formula	space group	system	functional	DMFT energy of the lowest plasmon for the most conductive or the average polarisation [eV]
monoclinic Ni4In7SnO16 (nickel indium tin oxide)	P2/m, no. 10	double counting: following, bands: r2scan, kelvin: 600, wavelength: 5000	r2SCAN+DMFT at 600 K with no U on the anions, paramagnetic	1.16
rhombohedral Ni9MgGe2AsO16	R-3m, no. 166	double counting: following, bands: r2scan, kelvin: 600, wavelength: 5000	r2SCAN+DMFT at 600 K with no U on the anions, paramagnetic	0.97